DFT results

(210)-oriented cubic perovskite barium metasilicate surface by r2SCAN (remark: perhaps lowered by a distortion) → surface formation energy 0.59 J m⁻²
Ti4Cu2O (Fd-3m) by r2SCAN, harmonic → highest phonon frequency calculated with r2SCAN 460 1/cm, min. cell-doubling phonon freq. (r2SCAN, imaginary as negative) 82 1/cm, r2SCAN ratio of the top to the bottom of the first phonon gap (1 if gapless) 1.03, volumetric heat capacity at 298 K in the harmonic approximation (r2SCAN) 2.76 MJ/(m³·K)
Ba2GeSb4S10 (P4_2/mbc) by r2SCAN+rVV10 → total magnetic moment per atom 0.00 μB per atom
Zn(OH)2·H2O (P31c) by r2SCAN → maximum thickness-mode coupling k_t² for longitudinal bulk acoustic waves 11.7 %, maximum longitudinal piezoelectric coefficient d_33 10.3 pC/N, maximum longitudinal piezoelectric stress coefficient 0.49 C/m2, maximum e31,f 0.06 C/m2, maximum piezoelectric voltage constant g_33 260.2 mV m/N, max. harvester FoM e31,f²/ε 0.1 GPa
(110)-oriented Fe2Zn surface (Immm) by r2SCAN → workfunction 4.86 eV
inverse spinel magnesium orthostannate (Imma) by r2SCAN → ΔE_f -2.50 eV atom⁻¹
LiSr6Al6TaO18 (R-3) by r2SCAN → ΔE_f -3.20 eV atom⁻¹
Be2AsN3 (Imm2), (010) surface by r2SCAN → surface formation energy 1.78 J m⁻²